| crystal | space group | functional | result |
|---|---|---|---|
| tetragonal Fe-Co compound FeCo$_{2}$ | #139 | r2SCAN meta-GGA | imaginary part of the dielectric constant due to interband transitions at 0.5 eV 30; imaginary part of the dielectric constant due to interband transitions at 0.75 eV 23; imaginary part of the dielectric constant due to interband transitions at 1 eV 25; imaginary part of the dielectric constant due to interband transitions at 1.25 eV 21; imaginary part of the dielectric constant due to interband transitions at 1.5 eV 22; imaginary part of the dielectric constant due to interband transitions at 2 eV 24 |
| PdAg6Au5 | C2/m | r2SCAN meta-GGA | imaginary part of the dielectric constant due to interband transitions at 3 eV 5.8; imaginary part of the dielectric constant due to interband transitions at 5 eV 4.6 |
| orthorhombic Ti-Ru-Ir compound Ti$_{4}$RuIr$_{3}$ | #69 | r2SCAN meta-GGA | imaginary part of the dielectric constant due to interband transitions at 3 eV 27; imaginary part of the dielectric constant due to interband transitions at 5 eV 15 |
| hexagonal Tm-Mg-Ga compound TmMgGa | #189 | r2SCAN meta-GGA | imaginary part of the dielectric constant due to interband transitions at 0.5 eV 23; imaginary part of the dielectric constant due to interband transitions at 0.75 eV 31; imaginary part of the dielectric constant due to interband transitions at 1 eV 41; imaginary part of the dielectric constant due to interband transitions at 1.25 eV 42; imaginary part of the dielectric constant due to interband transitions at 1.5 eV 41; imaginary part of the dielectric constant due to interband transitions at 2 eV 30 |
| orthorhombic ruthenium palladium arsenide (RuPd$_{3}$As$_{2}$) | #72 | r2SCAN meta-GGA | imaginary part of the dielectric constant due to interband transitions at 3 eV 15; imaginary part of the dielectric constant due to interband transitions at 5 eV 6.9 |
| tetragonal strontium yttrium sulfide (Sr$_{4}$YS$_{5}$) | #87 | r²SCAN+rVV10 | imaginary part of the dielectric constant due to interband transitions at 3 eV 0.08; imaginary part of the dielectric constant due to interband transitions at 5 eV 4.5 |
| tetragonal Sc-Pd-Al compound Sc$_{5}$PdAl$_{4}$ | #123 | r2SCAN meta-GGA | imaginary part of the dielectric constant due to interband transitions at 0.5 eV 25; imaginary part of the dielectric constant due to interband transitions at 0.75 eV 29; imaginary part of the dielectric constant due to interband transitions at 1 eV 26; imaginary part of the dielectric constant due to interband transitions at 1.25 eV 29; imaginary part of the dielectric constant due to interband transitions at 1.5 eV 31; imaginary part of the dielectric constant due to interband transitions at 2 eV 25 |
| tetragonal Ti-Au-Ga compound Ti$_{3}$Au$_{2}$Ga | #123 | r2SCAN meta-GGA | imaginary part of the dielectric constant due to interband transitions at 3 eV 11; imaginary part of the dielectric constant due to interband transitions at 5 eV 11 |
| TiW3P4 | Pm | r2SCAN meta-GGA | imaginary part of the dielectric constant due to interband transitions at 0.5 eV 50; imaginary part of the dielectric constant due to interband transitions at 0.75 eV 35; imaginary part of the dielectric constant due to interband transitions at 1 eV 32; imaginary part of the dielectric constant due to interband transitions at 1.25 eV 28; imaginary part of the dielectric constant due to interband transitions at 1.5 eV 27; imaginary part of the dielectric constant due to interband transitions at 2 eV 23 |
| Ba2Ag7Zn | P-4m2 | r2SCAN meta-GGA | imaginary part of the dielectric constant due to interband transitions at 3 eV 3.6; imaginary part of the dielectric constant due to interband transitions at 5 eV 4.3 |
| cubic Sb$_{5}$Se$_{8}$ | #216 | r²SCAN+rVV10 | imaginary part of the dielectric constant due to interband transitions at 0.5 eV 0.28; imaginary part of the dielectric constant due to interband transitions at 0.75 eV 10; imaginary part of the dielectric constant due to interband transitions at 1 eV 5.7; imaginary part of the dielectric constant due to interband transitions at 1.25 eV 4.0; imaginary part of the dielectric constant due to interband transitions at 1.5 eV 12; imaginary part of the dielectric constant due to interband transitions at 2 eV 7.7 |
| CaLa2Ir | R-3m | r2SCAN meta-GGA | imaginary part of the dielectric constant due to interband transitions at 0.5 eV 76; imaginary part of the dielectric constant due to interband transitions at 0.75 eV 42; imaginary part of the dielectric constant due to interband transitions at 1 eV 27; imaginary part of the dielectric constant due to interband transitions at 1.25 eV 21; imaginary part of the dielectric constant due to interband transitions at 1.5 eV 14; imaginary part of the dielectric constant due to interband transitions at 2 eV 6.3 |
| tetragonal Ca-La-Bi compound Ca$_{2}$LaBi$_{5}$ | #139 | r²SCAN+rVV10 | imaginary part of the dielectric constant due to interband transitions at 0.5 eV 54; imaginary part of the dielectric constant due to interband transitions at 0.75 eV 42; imaginary part of the dielectric constant due to interband transitions at 1 eV 18; imaginary part of the dielectric constant due to interband transitions at 1.25 eV 15; imaginary part of the dielectric constant due to interband transitions at 1.5 eV 24; imaginary part of the dielectric constant due to interband transitions at 2 eV 16 |
| Ca5Pb3 | P63/mcm | r2SCAN meta-GGA | imaginary part of the dielectric constant due to interband transitions at 0.5 eV 20; imaginary part of the dielectric constant due to interband transitions at 0.75 eV 13; imaginary part of the dielectric constant due to interband transitions at 1 eV 10; imaginary part of the dielectric constant due to interband transitions at 1.25 eV 15; imaginary part of the dielectric constant due to interband transitions at 1.5 eV 13; imaginary part of the dielectric constant due to interband transitions at 2 eV 15 |
| tetragonal Rh-Pd-Au compound RhPd$_{6}$Au | #123 | r2SCAN meta-GGA | imaginary part of the dielectric constant due to interband transitions at 3 eV 10; imaginary part of the dielectric constant due to interband transitions at 5 eV 4.7 |
| tetragonal Sr-In-Ga-Al compound Sr$_{2}$In$_{3}$Ga$_{4}$Al | #115 | r2SCAN meta-GGA | imaginary part of the dielectric constant due to interband transitions at 0.5 eV 48; imaginary part of the dielectric constant due to interband transitions at 0.75 eV 25; imaginary part of the dielectric constant due to interband transitions at 1 eV 18; imaginary part of the dielectric constant due to interband transitions at 1.25 eV 19; imaginary part of the dielectric constant due to interband transitions at 1.5 eV 28; imaginary part of the dielectric constant due to interband transitions at 2 eV 29 |